Simulation summary

formula & space group & case & functional & remark & m_e* [m_0] \\
\hline
Ge₂WO₅ & #12 & - & PBE & doubtful & 0.96 \\
Cd3Ga2SnO8 & Cm & +1.2% biaxial strain in the (001) plane & PBE+D3(BJ) & - & 0.16 \\